Crystal & Space group & Functional & Energy of formation [eV per atom] & measured \\
\hline
RbF2 & I4/mmm & r2SCAN+rVV10 & -2.05 & - \\
CdZnS$_{2}$ & P$\bar{4}$m2, No. 115 & r2SCAN & -0.88 & - \\
LiRh$_{2}$Sn & Fm$\bar{3}$m, No. 225 & r2SCAN & -0.58 & - \\
K3TlO2 & Imm2 & r2SCAN & -1.16 & - \\
NdPt$_{3}$Be$_{2}$ & P6/mmm, No. 191 & r2SCAN+rVV10 & -1.01 & - \\
PbGeSe$_{2}$ & R3m, No. 160 & r2SCAN+rVV10 & -0.39 & - \\
KNd2CuS4 & Cmcm & r2SCAN & -1.90 & - \\
antifluorite Be2B & Fm-3m & r2SCAN & 0.05 & formation enthalpy = -16.7 kcal/mol (298 K) \\
Be$_{5}$Zn & F$\bar{4}$3m, No. 216 & r2SCAN & 0.06 & - \\
LiAl(BF4)F3 & R3 & r2SCAN+rVV10 & -3.32 & - \\
Ca$_{2}$Mo$_{3}$N$_{7}$ & P$\bar{4}$2$_{1}$m, No. 113 & r2SCAN & -0.75 & - \\
CuIn$_{5}$Se$_{8}$ & F$\bar{4}$3m, No. 216 & r2SCAN & -0.64 & - \\
RaBa$_{3}$ & Pm$\bar{3}$m, No. 221 & r2SCAN & 0.03 & - \\
RaBeCl$_{4}$ & I4$_{1}$/a, No. 88 & PBEsol & -2.02 & - \\
TaHS$_{2}$ & P6$_{3}$/mmc, No. 194 & rev-vdW-DF2 & -0.94 & - \\
LiBe$_{2}$GaS$_{4}$ & I$\bar{4}$, No. 82 & r2SCAN & -1.17 & - \\
Li$_{2}$Pb & Cmcm, No. 63 & PBE & -0.31 & - \\
NaLaW$_{2}$O$_{6}$ & Fm$\bar{3}$m, No. 225 & r2SCAN & -2.44 & - \\
Hg(SCN)$_{2}$ & C2/m, No. 12 & r2SCAN & 0.28 & formation enthalpy = 48 kcal/mol (thiocyanate, single crystal) \\
Li$_{2}$Th$_{3}$Si$_{3}$H & P$\bar{6}$2m, No. 189 & r2SCAN & -0.49 & - \\
PdAlO$_{2}$ & R$\bar{3}$m, No. 166 & r2SCAN & -2.23 & - \\
tetragonal AcLi$_2$RbF$_6$ & No. 123 & r2SCAN & -3.67 & - \\
Rb$_{2}$Au$_{3}$ & Immm, No. 71 & r2SCAN & -0.34 & - \\
Ag3PO4 & Pmn21 & r2SCAN+rVV10 & -1.23 & Ag3PO4 (cubic, P-43n): formation enthalpy = -990 kJ/mol (298 K) \\